DFT results

With SevenNet-0 (machine-learned potential), we obtain for hexagonal InBiO2 in P6_3/mmc, no. 194 an energy of formation of -1.22 eV/atom.
Calculations on LiHSe in Cc (-0.8% uniaxial strain along [001]) with HSE06 yield a lowest optical phonon at the zone centre (negative if imaginary) of 80.21 cm⁻¹.
With SevenNet-l3i5 (machine-learned potential), we obtain for monoclinic MgCdO2 in C2/c, no. 15 a volume of 12.1 Å³/atom.
Calculations on rhombohedral Ga4AlPAs4 in R3m, no. 160 with PBEsol yield a lowest optical phonon at the zone centre (negative if imaginary) of 44.97 cm⁻¹.
Calculations on cubic Ti6PdPt in Pm-3, no. 200 with EAM (force field) yield a volume of 17.4 Å³/atom.
Calculations on trigonal SrBeSbH in P3m1, no. 156 with PET-OMAD-S (machine-learned potential) yield a volume of 18.4 Å³/atom.
With PBEsol, we obtain for ThOsH6 in R-3m a volume of 8.3 Å³/atom.
With vdW-DF3-opt2, we obtain for PtAu4 in I4/m a density of states within about 0.2 eV of the Fermi level of 0.329 states/eV per atom.
With HSE06, we obtain for cubic MgMo2Se4 in Fd-3m, no. 227 (remark: not the ground state) a volume of 23.8 Å³/atom.
With r²SCAN, we obtain for tetragonal Mg3Cu2In in P4/mmm, no. 123 an energy of formation of -0.08 eV/atom.
With AM05, we obtain for tetragonal CGe2Si5 in I-42m, no. 121 an energy of formation of 0.12 eV/atom.
Calculations on orthorhombic Ga4PAs2N in Amm2, no. 38 with PBEsol yield an energy of formation of -0.20 eV/atom.
With r²SCAN, we obtain for tetragonal SrCuSbF in P4/nmm, no. 129 a lowest optical phonon at the zone centre (negative if imaginary) of 67.47 cm⁻¹.
Calculations on TaNbAs2P2 in Cm with LDA (remark: doubtful: it includes the strain energy of another functional's geometry) yield an energy of formation of -0.65 eV/atom.
With PBEsol, we obtain for trigonal La3LuO6 in P3m1, no. 156 (pressure: 10 GPa) a calculated band gap of 3.81 eV.
With r²SCAN, we obtain for rhombohedral PdPtBr6 in R-3, no. 148 a mean distance to the nearest neighbour of 2.535 Å, a lattice constant a of 6.341 Å, a lattice constant c of 17.68 Å and a mean distance from the Br site to its 2 nearest neighbours of 2.563 Å.